Ag$_7$Au$_2$ (P$\bar{3}$1m) / r2SCAN meta-GGA / D(E$_F$): 0.26 per eV per atom
RhIrGa$_2$ (P4/mmm) / r2SCAN meta-GGA / D(E$_F$): 0.43 per eV per atom
Ag$_7$Ga$_3$ (C2/m) / r2SCAN meta-GGA / D(E$_F$): 0.31 per eV per atom
Sc$_3$FeAg (P2$_1$/m) / r2SCAN meta-GGA / D(E$_F$): 0.67 per eV per atom
Sr$_2$HfPd$_3$Sb$_4$ (P$\bar{4}$m2) / r2SCAN meta-GGA / D(E$_F$): 0.40 per eV per atom
MgZr$_2$In$_3$ (Cmmm) / r2SCAN meta-GGA / D(E$_F$): 0.39 per eV per atom
BaAu$_4$Zn$_2$ (I4/mmm) / r2SCAN meta-GGA / D(E$_F$): 0.24 per eV per atom
Cs5Au3F (I4/mcm) / r2SCAN meta-GGA / D(E$_F$): 0.55 per eV per atom
Ag$_2$Hg$_2$I$_3$ (C2/m) / r²SCAN+rVV10 / D(E$_F$): 0.12 per eV per atom
monoclinic AuLa₆Te₅ (C2/m) / r²SCAN+rVV10 / D(E$_F$): 0.52 per eV per atom
La$_2$Co$_2$SnGeC (Cm) / r2SCAN meta-GGA / D(E$_F$): 0.56 per eV per atom
Y$_4$Rh$_3$In (P4/mmm) / r2SCAN meta-GGA / D(E$_F$): 0.55 per eV per atom